{"compound": "NbPt2S4Te2", "space_group": "C2/m", "system": "keeping the VPt2S4Te2 lattice", "method": "HSE06+D3(BJ)", "calculated energy band gap [eV]": 0.0}
{"compound": "CaCu2TiS4", "space_group": "I222", "system": "at 3 GPa", "method": "DFT-r2SCAN", "lattice parameter a [Å]": 6.082, "cell length b [Å]": 6.568, "c-axis lattice parameter [Å]": 7.460, "density ρ [g/cm^3]": 3.826, "mean NN distance [Å]": 2.326, "average Ca-site bond length (8 nearest neighbors) [Å]": 2.990}
{"compound": "CrMoN2", "space_group": "P4/mmm", "method": "DFT-HSE06", "remark": "doubtful: the run may have ended in a false, metastable or unconverged electronic or spin state", "largest local spin magnetic moment μ_spin [Bohr magnetons]": 2.737}
{"compound": "YTeF", "space_group": "P4/nmm", "method": "DFT-PBEsol", "formation enthalpy [eV atom⁻¹]": -2.6}
{"compound": "LaAu2Cd2", "space_group": "I4/mmm", "method": "DFT-PBEsol", "DOS within ~0.2 eV of EF [states/eV per atom]": 0.514}
{"compound": "LaYSiN2O2", "space_group": "P3m1", "method": "DFT-HSE06", "calculated energy band gap [eV]": 2.2}
{"compound": "HfB12", "space_group": "Fm-3m", "method": "rSCAN", "calculated energy band gap [eV]": 0.0}
{"compound": "Nb2Co3Si", "space_group": "P63/mmc", "method": "SCAN", "DOS within ~0.4 eV of EF [states/eV per atom]": 1.035}